First-principles data

Ca3Ir2Ga (R-3c) | HSE06 | DOS within ~0.4 eV of EF 0.414 states/eV per atom
CsUTiTe5 (Pmma) | MVS | DOS within ~0.4 eV of EF 0.413 states/eV per atom | spin polarization near EF 27.88 % | largest single-site spin moment (m_max) 2.485 μ_B